low-density amorphous InGaZnO4 (4.75 g/cm³), O atom (bonded to 2 In, 1 Ga and 1 Zn; 3.10 Å from the defect) at an O vacancy (charge 0; the missing O was bonded to 2 In and 1 Zn; nearest metals Zn at 1.6 Å, In at 1.9 Å, In at 2.5 Å, Ga at 3.0 Å and Ga at 3.5 Å); LAK on r²SCAN geometries (remark: such values missed their lab check; a learned potential made the glass); quadrupole coupling C_Q of ¹⁷O -2.10 MHz